Computed values

| Crystal | Case | Method | Harmonic frequency ω [1/cm] |
|---|---|---|---|
| otherwise H-covered Si(110) | band of the Si-H stretch of SiH bonded to Ge and two Si (one mode per cell) at the reacting site before the step SiH2Cl2(g) → SiH2Cl* + Cl* (at two bonded surface atoms (bare Ge and bare Ge)), 1.3 nm² cell | rev-vdW-DF2 | 2048 |